Calculated properties

Cs2ClBr (R-3m) / DFT-PBEsol / C33: 18.09 GPa / C44: 10.37 GPa / Poisson's ratio (Voigt–Reuss–Hill average): 0.303 / longitudinal sound speed in the polycrystalline material: 2.456 km s⁻¹ / aggregate shear-wave velocity V_S: 1.306 km s⁻¹ / Debye temperature from elastic constants: 123.3 K